Simulation summary

formula  symmetry  case  functional  CBM depth below vacuum (semi-local functional) [eV]  ionisation potential from a semi-local functional [eV]
copper cadmium aluminum telluride CuCdAlTe₃  Cm, #8  (010) surface  r2SCAN+rVV10  3.62  4.75
Sr₂ZnGe₂O₇ melilite (101)  -  -  r2SCAN+rVV10  2.54  6.27